r2SCAN run on a-In–Ga–Zn–O with cation ratio In:Ga:Zn = 4:2:3, In atom (neighbours O at 2.07, 2.12, 2.18 and 2.19 Å; H at 1.78 Å; nearest metal Zn at 3.20 Å; 1.78 Å from the defect) at interstitial H (charge -1; as H on metal; nearest metals In at 1.8 Å, Zn at 1.8 Å, Ga at 2.8 Å, In at 2.9 Å and Zn at 3.0 Å) (remark: such values missed their lab check, which had only other elements; a learned potential made the glass; usually not the lowest form at this charge; the sign means little, as η is near 1) finished: quadrupole coupling C_Q of ¹¹⁵In = -216 MHz, field-gradient asymmetry η = 0.96
LDA on rescaled PBEsol geometries run on (501) Rh surface [Fm-3m], miscut from (100), without reconstruction (remark: not checked against measurements) finished: work function = 5.25 eV [measured: Rh (fcc, Fm-3m): work function 4.9 eV]
DD-r²SCAN run on wurtzite AlN [P63mc], Ti-for-Al substitution (Ti_Al), most favourable atomic arrangement for each defect charge (remark: not checked against measurements) finished: relaxation volume (charge +1, Fermi level at the valence band top) = 2.8 Å³, relaxation volume (charge +1, Fermi level at the conduction band bottom) = 9.8 Å³, slope of the formation energy with tensile biaxial strain in the (001) plane (charge +1, Fermi level at the valence band top) = 13 meV/%, slope of the formation energy with tensile strain under uniaxial stress along [100] (charge +1, Fermi level at the valence band top) = 5 meV/%
rev-vdW-DF2//r²SCAN+rVV10 run on EtSH adsorbed on bare bixbyite Y2O3(111), intact molecule, surface coverage 0.52 nm^-2 (remark: not checked against measurements; at best metastable, as a reacted form is lower in r2SCAN+rVV10) finished: adsorption energy (negative if bound) = -0.97 eV